Computed values

With r2SCAN ΔSCF on r2SCAN+rVV10 geometries, we obtain for a C atom (in a molecule with no bond to the surface; bonded to 2 H, O and C) of intact adsorbed EtOH on α-cristobalite SiO2(101) with 2.4 OSiMe3 and 2.4 OH per nm² (coverage 0.61 per nm²) (remark: not checked against measurements; one of several forms of this termination) a core-level C 1s binding-energy shift (relative to C bonded to 2 H, O and C in gaseous EtOH) of -1.10 eV, an initial-state part of the C 1s shift (relative to C bonded to 2 H, O and C in gaseous EtOH) of 0.00 eV and a final-state (screening) part of the C 1s shift (relative to C bonded to 2 H, O and C in gaseous EtOH) of -1.10 eV.
With r2SCAN ΔSCF on r2SCAN+rVV10 geometries, we obtain for a C atom (in C6H7; bonded to 3 H and C) of reacted Pt(MeCp)Me3 (split into C8H13Pt (on Si) and CH3 (on Si)) on bare Si(100), with buckled dimers (p(2×2)) (coverage 0.85 per nm²) (remark: not checked against measurements; other products may be lower) a core-level C 1s binding-energy shift (relative to C bonded to 3 H and C in gaseous Pt(MeCp)Me3) of -0.70 eV, an initial-state part of the C 1s shift (relative to C bonded to 3 H and C in gaseous Pt(MeCp)Me3) of 1.08 eV and a final-state (screening) part of the C 1s shift (relative to C bonded to 3 H and C in gaseous Pt(MeCp)Me3) of -1.78 eV.
Calculations on a C atom (in CH3In; bonded to 3 H and In) of reacted InMe3 (split into CH3In (on Ir) and 2 × CH3 (on Ir)) on Ir(111), with a quarter layer of O in fcc hollows (2×2) (coverage 0.98 per nm²) with RPBE ΔSCF on r2SCAN+rVV10 geometries (remark: not checked against measurements; other products may be lower) yield a core-level C 1s binding-energy shift (relative to C bonded to 3 H and In in gaseous InMe3, after adding the adsorbate-free surface's work function) of 0.06 eV.
With r2SCAN ΔSCF on r2SCAN+rVV10 geometries, we obtain for a C atom (in C2H6Si; bonded to 3 H and Si, and to Ru of the surface) of the adsorbed product of the step SiMe3* → SiMe2* + Me* (earlier: SiMe3(NMe2) dissociates at its bond to NMe2) on clean Ru(0001) (adsorbed at a surface density of 0.99 × 10¹⁴ per cm²) (remark: not checked against measurements; the product may have lower forms) a core-level C 1s binding-energy shift (relative to C bonded to 3 H and Si in gaseous SiMe3(NMe2), after adding the adsorbate-free surface's work function) of -0.97 eV, an initial-state part of the C 1s shift (relative to C bonded to 3 H and Si in gaseous SiMe3(NMe2), after adding the adsorbate-free surface's work function) of 1.88 eV and a final-state (screening) part of the C 1s shift (relative to C bonded to 3 H and Si in gaseous SiMe3(NMe2), after adding the adsorbate-free surface's work function) of -2.85 eV.
With r2SCAN ΔSCF on r2SCAN+rVV10 geometries, we obtain for a C atom (in C8H24N4Ta; bonded to 3 H and N, and to W of the surface) of reacted Ta(NMe2)5 (split into C8H24N4Ta (on W) and C2H6N (on W)) on clean W(110) (adsorbed at a surface density of 0.88 × 10¹⁴ per cm²) (remark: not checked against measurements; other products may be lower) a core-level C 1s binding-energy shift (relative to C bonded to 3 H and N in gaseous Ta(NMe2)5, after adding the adsorbate-free surface's work function) of -0.33 eV, an initial-state part of the C 1s shift (relative to C bonded to 3 H and N in gaseous Ta(NMe2)5, after adding the adsorbate-free surface's work function) of 2.35 eV and a final-state (screening) part of the C 1s shift (relative to C bonded to 3 H and N in gaseous Ta(NMe2)5, after adding the adsorbate-free surface's work function) of -2.68 eV.
With HSE06 ΔSCF on r2SCAN+rVV10 geometries, we obtain for a C atom (in C6H16HfN2; bonded to 3 H and N; C-N 1.47 Å) of the adsorbed product of the step O-H* + O-Hf(NEtMe)3* → (O)2Hf(NEtMe)2* + HNEtMe (earlier: Hf(NEtMe)4 binds at O-H and loses NEtMe as HNEtMe) on hydroxylated (-111) surface of monoclinic HfO2 with 2.3 terminal and 2.3 bridging OH groups per nm² (adsorbed at a surface density of 0.76 × 10¹⁴ per cm²) (remark: not checked against measurements; the product may have lower forms) a core-level C 1s binding-energy shift (relative to C bonded to 3 H and N in gaseous Hf(NEtMe)4) of -0.94 eV.
With PBEsol ΔSCF on r2SCAN+rVV10 geometries, we obtain for a C atom (in C8H12Pt; bonded to 2 H and Pt, and to Ru of the surface) of reacted Pt(MeCp)Me3 (split into C8H12Pt (on Al and Ru), CH3 (on Al and Ru) and H (on Ru)) on bare (110) face of RuAl (adsorbed at a surface density of 1.00 × 10¹⁴ per cm²) (remark: not checked against measurements; other products may be lower) a core-level C 1s binding-energy shift (relative to C bonded to 3 H and Pt in gaseous Pt(MeCp)Me3, after adding the adsorbate-free surface's work function) of -1.03 eV.
Calculations on a C atom (bonded to 2 H, N and C; one of 2 alike) of intact adsorbed SiMe3(NEt2) on clean Mo(110) (adsorbed at a surface density of 0.89 × 10¹⁴ per cm²) with PBEsol ΔSCF on r2SCAN+rVV10 geometries (remark: not checked against measurements) yield a core-level C 1s binding-energy shift (relative to C bonded to 2 H, N and C in gaseous SiMe3(NEt2), after adding the adsorbate-free surface's work function) of -0.49 eV.
With r2SCAN ΔSCF on r2SCAN+rVV10 geometries, we obtain for a C atom (in C2H5; bonded to 2 H and C, and to Si of the surface) of reacted GaEt3 (split into C4H10Ga (on Co and Si) and C2H5 (on Si)) on clean Si-Co-Si trilayer-terminated CoSi2(111) (adsorbed at a surface density of 0.91 × 10¹⁴ per cm²) (remark: not checked against measurements; other products may be lower) a core-level C 1s binding-energy shift (relative to C bonded to 2 H, C and Ga in gaseous GaEt3, after adding the adsorbate-free surface's work function) of -0.92 eV, an initial-state part of the C 1s shift (relative to C bonded to 2 H, C and Ga in gaseous GaEt3, after adding the adsorbate-free surface's work function) of 1.33 eV and a final-state (screening) part of the C 1s shift (relative to C bonded to 2 H, C and Ga in gaseous GaEt3, after adding the adsorbate-free surface's work function) of -2.25 eV.
With r2SCAN ΔSCF on r2SCAN+rVV10 geometries, we obtain for a C atom (in C13H17HfO; bonded to H, 2 C and Hf; C-C 1.41 to 1.42 Å, C-Hf 2.55 Å; one of 4 alike) of the adsorbed product of the step O-H* + Hf(MeCp)2Me(OMe) → O-Hf(MeCp)2(OMe)* + CH4 on hydroxyl-covered (0001) face of alpha-Al2O3 bearing 15.3 bridged OH groups per square nanometre (adsorbed at a surface density of 0.73 × 10¹⁴ per cm²) (remark: not checked against measurements; the product may have lower forms) a core-level C 1s binding-energy shift (relative to C bonded to H, 2 C and Hf in gaseous Hf(MeCp)2Me(OMe), 1.42, 1.42 and 2.50 Å from its heavy neighbours) of -1.61 eV, an initial-state part of the C 1s shift (relative to C bonded to H, 2 C and Hf in gaseous Hf(MeCp)2Me(OMe), 1.42, 1.42 and 2.50 Å from its heavy neighbours) of -0.86 eV and a final-state (screening) part of the C 1s shift (relative to C bonded to H, 2 C and Hf in gaseous Hf(MeCp)2Me(OMe), 1.42, 1.42 and 2.50 Å from its heavy neighbours) of -0.75 eV.
Calculations on a C atom (in C5H7O2; bonded to O and 2 C; one of 2 alike) of reacted acetylacetone (enol) (split into C5H7O2 (on In) and H (on O)) on bare bixbyite In2O3(111) (coverage 0.56 per nm²) with r2SCAN ΔSCF on r2SCAN+rVV10 geometries (remark: not checked against measurements; other products may be lower; less sure, as electrons probably drifted into a level that the hole pulls down) yield a core-level C 1s binding-energy shift (relative to C bonded to O and 2 C in gaseous Hacac, 1.31, 1.38 and 1.49 Å from its heavy neighbours) of -0.62 eV and a final-state (screening) part of the C 1s shift (relative to C bonded to O and 2 C in gaseous Hacac, 1.31, 1.38 and 1.49 Å from its heavy neighbours) of -1.46 eV.
Calculations on the V_{C}–Al_{C} complex in diamond (C) (charge -3, atom: C with 3 C at 1.51 to 1.52 Å and 1 Al at 2.00 Å, 2.0 Å from the defect) with PBEsol ΔSCF on r2SCAN geometries (remark: such values missed their lab check) yield a core-level C 1s binding-energy shift (relative to the perfect crystal) of -4.74 eV.